Simulation summary

LDA gives ZrSc2GeO7 [Cmc21, no. 36] (remark: doubtful: it includes the strain energy of another functional's geometry) a formation energy of -3.2 eV per atom.
MACE-MPA-0 (machine-learned potential) gives Pt2Pd3Fe5 [R-3m, no. 166] a formation energy of 0.0 eV per atom.
GGA-PBE gives a sheet of CaZnCl4 a formation energy of -1.8 eV per atom.
MACE-MPA-0 (machine-learned potential) predicts that Ca2SbTaO6 [P4/mmm, no. 123] has a formation energy of -2.4 eV per atom.
SevenNet-l3i5 (machine-learned potential) predicts that SnPbO2S [I4mm, no. 107] has a formation energy of -0.9 eV per atom.
MACE-MPA-0 (machine-learned potential) gives Pd6GeSi2 [P-6, no. 174] a formation energy of -0.7 eV per atom.
GGA-PBE predicts that Hg6S2Se3Te [P3m1, no. 156] (remark: doubtful: it includes the strain energy of another functional's geometry) has a formation energy of -0.1 eV per atom.
GGA-PBEsol predicts that AlGaCu2O4 [P-3m1, no. 164] has a formation energy of -1.8 eV per atom.